Computed values

compound & symmetry & system & theory & result \\
\hline
Cr$_2$SOBr$_2$ & - & two-dimensional (2D) nanosheet & rev-vdW-DF2 & magnetic moment per atom 1.00 μB/atom \\
IrCoSi$_2$ (001) & P2$_1$, #4 & slab thickness = 13.9 Å & PET-OMat-S (machine-learned potential) & γ$_{surf}$ 1.40 J m⁻² \\